Task: estimate the HSE result for TiTaO4 [P21/c].
Answer: calculated band gap 1.5 eV

Q: What does PET-OMat-S (machine-learned potential) give for a neutral platinum-site vacancy (site 2 of 3) in Pt5Se8Te2 [P-3m1] (supercell size: 45 atoms, reference: pure elements) (remark: doubtful: it includes the strain energy of another functional's geometry)?
A: The formation energy is 2.2 eV.

Q: What does GGA-PBEsol give for Sr3RhN3 [P63/m]?
A: The density of states within about 0.4 eV of the Fermi level is 0.619 states/eV per atom.

Task: estimate the r²SCAN result for the (100) surface of Ta5WC6 [C2/m] (14.1 Å film).
Answer: work function 4.1 eV

Task: estimate the PET-OMat-S (machine-learned potential) result for Cu2GaAsSe4 [I-42m].
Answer: formation energy -0.2 eV per atom

Q: What does MVS give for the (010) surface plane of In3P2As [Cc] (18.9 Å thick film)?
A: The ionization potential is 5.7 eV.

Q: What does GGA-PBEsol give for a neutral copper-site vacancy in SrRuCuO5 [C2/c] (supercell size: 32 atoms, reference: pure elements)?
A: The formation energy is 1.9 eV.

Task: estimate the GGA-PBEsol result for Au substituting for B in CuBS2 [I-42d] (1 in 8) (remark: doubtful).
Answer: net spin moment of the cell 0.188 μB and largest spin moment on one atom 0.016 μB

Q: What does r²SCAN give for substitutional yttrium on the barium site in barium divanadate [C2/m] (x_Y = 25%)?
A: The lattice constant a is 7.885 Å, the lattice constant b is 10.02 Å, the lattice constant c is 4.806 Å, the mean distance from the doped site to its 6 nearest neighbours is 2.300 Å and the change in volume per atom is -7.863 %.

Task: estimate the GGA-PBEsol result for the (001) surface plane of Mg2Au3Ag4 [C2/m] (8.1 Å thick film).
Answer: surface energy 1.3 J/m²

Task: estimate the r2SCANh result for substitutional arsenic on the sulfur site in MnHgC4N4S4 [I-4] (1 out of 8).
Answer: calculated gap between filled and empty levels 1.800 eV, net spin moment of the cell 11 μB and largest spin moment on one atom 4.448 μB

Task: estimate the r²SCAN result for the (100) surface plane of SrAg2GaS4 [I-42m] (16.8 Å thick film) (remark: doubtful: the cells may differ in a second way, such as a distortion that only some of them made, so their differences needn't come from the stated change).
Answer: density of states within about 0.2 eV of the Fermi level 0.374 states/eV per atom

Task: estimate the WC result for the (110) surface plane of Mg8Pt2Ni [C2/m] (4.3 Å thick film) (remark: doubtful: it includes the strain energy of another functional's geometry).
Answer: surface energy 1.2 J/m²

Q: What does HSE give for BaMg6Ga4 [P-6m2]?
A: The density of states within about 0.4 eV of the Fermi level is 0.271 states/eV per atom.

Q: What does mBEEF give for the (100) surface plane of Ti2NbPd8 [C2/m] (13.2 Å thick film)?
A: The work function is 3.7 eV.

Q: What does HISS give for a neutral Ga vacancy in Zr6AuGa [Pm-3] (32-atom cell)?
A: The density of states within about 0.4 eV of the Fermi level is 0.694 states/eV per atom.

Task: estimate the HSE result for Pb substituting for Li in LiMnO2 [Fddd] (1 in 8).
Answer: substitution energy 5.0 eV

Q: What does mTASK give for a neutral H interstitial in Cs2RuCl2Br4 [I4/mmm] (36-atom cell)?
A: The density of states within about 0.4 eV of the Fermi level is 0.246 states/eV per atom, the spin polarisation near the Fermi level is -99.33 %, the net spin moment of the cell is 7 μB and the largest spin moment on one atom is 1.671 μB.

Q: What does r²SCAN give for a neutral cobalt-site vacancy in Fe7Co [I4/mmm] (simulation box of 32 atoms)?
A: The density of states within about 0.4 eV of the Fermi level is 0.660 states/eV per atom, the spin polarisation near the Fermi level is -57.82 %, the net spin moment of the cell is 80.04 μB and the largest spin moment on one atom is 2.886 μB.

Task: estimate the LDA result for substitutional aluminum on the germanium site in Ag2FeGeSe4 [Pm] (1 out of 4) (remark: doubtful).
Answer: net spin moment of the cell 0.031 μB and largest spin moment on one atom 3.365 μB

Task: estimate the r²SCAN result for a neutral copper antisite on the gold site (next to 2 Cu and 6 Sn) in Au2CuSn3 [P312] (simulation box of 36 atoms).
Answer: mean outward shift of the defect site's first shell of neighbours -0.094 Å and largest shift of a host atom 0.106 Å

Q: What does r²SCAN give for InGaAsSb [P3m1]?
A: The volume is 29 Å³ per atom.

Q: What does r2SCAN+SOC give for Ta3Mo3C4 [P4mm]?
A: The density of states within about 0.2 eV of the Fermi level is 0.493 states/eV per atom.

Q: What does r2SCAN+SOC give for the (010) surface of Pd5Te [Cmmm] (11.5 Å film)?
A: The work function is 4.7 eV.

Task: estimate the r²SCAN result for Sc4Ir3Ag [R-3m].
Answer: lattice constant a 4.598 Å and lattice constant c 22.62 Å

Q: What does r²SCAN give for Y4Ni2Si3Ge [Cm]?
A: The density of states within about 0.4 eV of the Fermi level is 0.499 states/eV per atom, the spin polarisation near the Fermi level is 21.60 % and the largest spin moment on one atom is 0.244 μB.

Q: What does PET-OMat-S (machine-learned potential) give for Zr4Pt4Si3Ge [Pm]?
A: The volume is 17 Å³ per atom.

Task: estimate the LDA result for La4Si3 [I-43d].
Answer: density of states within about 0.4 eV of the Fermi level 0.641 states/eV per atom

In the lab, Ga (Cmce) shows a mean surface energy of 0.77 J/m² (293 K).
Task: estimate the r2SCAN+rVV10 result for the (110) surface plane of elemental gallium-III [I4/mmm] (18.0 Å thick film).
Answer: surface energy 0.7 J/m²

Task: estimate the GGA-PBEsol result for a neutral Rh-on-Ge antisite in YRhAl4Ge2 [R-3m] (32-atom cell, from the pure elements).
Answer: formation energy 0.3 eV

Task: estimate the r²SCAN result for substitutional gallium on the cadmium site in Cd2Zn3O5 [Imm2] (1 out of 6).
Answer: substitution energy -1.6 eV

Q: What does GGA-PBEsol give for the (11-20) surface of SrMgGa4 [P6/mmm] (9.1 Å film)?
A: The work function is 3.7 eV.